DFT results

Compound & Space group & System & Method & Remark & Result & lab value \\
\hline
HfTi3O8 & Amm2 & F substituting for O (site 5 of 6), 3.12% F & PBEsol & doubtful: the moment doesn't fit the electron count, so bands are partly filled on this k-mesh & net μ_spin per cell 0.896 μ_B; highest spin moment of any atom 0.204 μ_B & - \\
B1 CsCl & - & - & MACE-MPA-0 (machine-learned potential) & - & formation energy -2.07 eV atom⁻¹ & CsCl (Pm-3m): formation enthalpy -443.04 kJ/mol (298 K) \\